Formula; Case; Functional; Remark; Core-level Mo 3d5/2 binding energy (from the Fermi level, calibrated to one measured line) [eV]; Core-level Mo 3d5/2 binding-energy shift (relative to the substrate's own line) [eV]
bare Mo(110) slab; "surface Mo atom (bonded to 10 Mo, and to Co of the adsorbate; 0.1 Å above the adsorbate-free surface's top heavy atom) beside the adsorbed product of the step CoCp(CO)2 → Co(C5H5)(CO)* + CO*, coverage 0.89 per nm²"; RPBE ΔSCF on r2SCAN+rVV10 geometries; "its lab check passed, but had no case like this; the product may have lower forms"; 227.87; -0.03